At the HSE06 level, HfSe [P63/mmc] shows an average DOS within approximately ±0.2 eV of the Fermi level of 0.221 states/eV per atom and a Fermi velocity averaged over the Fermi surface of 6.585 10⁵ m/s.
At the SG4 level, TiNi6Bi [P4/mmm] shows an average DOS within approximately ±0.2 eV of the Fermi level of 0.531 states/eV per atom.